Within r2SCAN, CoO(OH) [R3m, no. 160] is found to have an enthalpy of formation of -1.25 eV/atom.